Simulation summary

formula  case  functional  remark  orders of magnitude in uptake-rate ratio, oxidized TiN over SiO₂, at 250 °C  orders of magnitude in uptake-rate ratio, oxidized TiN over SiO₂, at 400 °C  orders of magnitude in uptake-rate ratio, oxidized TiN over SiO₂, at 550 °C
TiN(111) with a full O layer on the sites of the next N layer and one third of the O terminated by H, versus amorphous SiO₂ (4.1 OH/nm²)  initial uptake of MoOCl4 with no inhibitor, 10 Pa precursor partial pressure  transition-state theory on r²SCAN+rVV10 (no better than guessing on published processes)  this method missed its lab check on sticking probabilities; first steps on ideal surfaces, not a film's selectivity; one patch of a glass that a learned potential made; the slab has a lower form; this approach missed its lab check on selectivity  1.2  1.8  2.3